{"formula": "Hg2OBr", "sg": "C2/c", "xc": "r2SCAN+rVV10", "magnetic moment [μ_B/atom]": 0.00}
{"formula": "ReFeN2", "sg": "P6_3/mmc", "xc": "DFT-r2SCAN", "magnetic moment [μ_B/atom]": 0.77}
{"formula": "BeCdBr4", "sg": "P-42c", "xc": "DFT-HSE06", "magnetic moment [μ_B/atom]": 0.00}
{"formula": "Li2MgC2O6", "sg": "R3", "xc": "r2SCAN+rVV10", "magnetic moment [μ_B/atom]": 0.00}
{"formula": "ZnIn2S4", "sg": "P63mc", "xc": "r2SCAN+rVV10", "magnetic moment [μ_B/atom]": 0.00}
{"formula": "ZnKAs", "sg": "P-6m2", "xc": "DFT-HSE06", "magnetic moment [μ_B/atom]": 0.00}
{"formula": "PbBa3S", "sg": "R-3", "xc": "DFT-PBE", "magnetic moment [μ_B/atom]": 0.00}
{"formula": "SiAsTe3", "sg": "P2/m", "xc": "r2SCAN+rVV10", "magnetic moment [μ_B/atom]": 0.00}
{"formula": "Rb2MnV2O7", "sg": "P42/mnm", "xc": "r2SCAN+U", "magnetic moment [μ_B/atom]": 0.00}
{"formula": "RhF6 (rhodium(VI) fluoride)", "sg": "Im-3m", "xc": "DFT-r2SCAN", "magnetic moment [μ_B/atom]": 0.00}
{"formula": "austenitic GaFeNi2", "xc": "DFT-PBE", "magnetic moment [μ_B/atom]": 0.84, "lab value": "GaFeNi2 (orthorhombic martensite): saturation moment per atom 0.792 μB (5 K)"}
{"formula": "infinite-layer CuSrO2", "xc": "HSE06+D3", "magnetic moment [μ_B/atom]": 0.00}
{"formula": "Ni5SiO8", "sg": "P-31m", "xc": "r2SCAN+U", "remark": "the magnetic order is undecided", "magnetic moment [μ_B/atom]": 0.57}
{"formula": "Ra2AcNbO6", "sg": "C2/m", "xc": "r2SCANh", "magnetic moment [μ_B/atom]": 0.00}
{"formula": "HgSe (mercury(II) selenide)", "sg": "Cmcm", "xc": "optB86b-vdW", "magnetic moment [μ_B/atom]": 0.00}
{"formula": "PbCs2F6", "sg": "Fm-3m", "xc": "r2SCAN+rVV10", "magnetic moment [μ_B/atom]": 0.00}
{"formula": "La2NiGaI", "sg": "P-6m2", "xc": "DFT-r2SCAN", "magnetic moment [μ_B/atom]": 0.00}
{"formula": "Sc3Co4As4", "sg": "Immm", "xc": "DFT-r2SCAN", "magnetic moment [μ_B/atom]": 0.00}
{"formula": "AgNaS", "sg": "C2/m", "xc": "r2SCAN+rVV10", "magnetic moment [μ_B/atom]": 0.00}
{"formula": "Y2HfWO8", "sg": "C2", "xc": "DFT-r2SCAN", "magnetic moment [μ_B/atom]": 0.00}
{"formula": "Ni3Fe2O6", "sg": "C2/m", "xc": "r2SCAN+U", "magnetic moment [μ_B/atom]": 0.36}
{"formula": "AlRbH2", "sg": "Pnma", "xc": "DFT-r2SCAN", "magnetic moment [μ_B/atom]": 0.00}
{"formula": "ZrGeF6", "sg": "R3", "xc": "DFT-r2SCAN", "magnetic moment [μ_B/atom]": 0.00}
{"formula": "Li2SrSiO4 (lithium strontium orthosilicate)", "sg": "I-42m", "xc": "DFT-r2SCAN", "magnetic moment [μ_B/atom]": 0.00}
{"formula": "O3-Ni2Na3SbO6", "xc": "DFT-PBE", "magnetic moment [μ_B/atom]": 0.00}
{"formula": "Co2TiZr", "sg": "Fm-3m", "xc": "DFT-r2SCAN", "magnetic moment [μ_B/atom]": 0.47}
{"formula": "AuPd2CsS4", "sg": "C2/m", "xc": "r2SCAN+rVV10", "magnetic moment [μ_B/atom]": 0.00}
{"formula": "V9As", "sg": "P4/m", "xc": "DFT-PBEsol", "magnetic moment [μ_B/atom]": 0.00}
{"formula": "Ga6TiMg", "sg": "Fm-3m", "xc": "DFT-r2SCAN", "magnetic moment [μ_B/atom]": 0.00}
{"formula": "IrFe3Y2", "sg": "P6_3/mmc", "xc": "DFT-PBE", "magnetic moment [μ_B/atom]": 0.00}
{"formula": "Y2WO6 (yttrium oxytungstate)", "sg": "Cm", "xc": "DFT-r2SCAN", "magnetic moment [μ_B/atom]": 0.00}
{"formula": "Mn3MgSc2P3", "sg": "Amm2", "xc": "DFT-r2SCAN", "magnetic moment [μ_B/atom]": 1.08}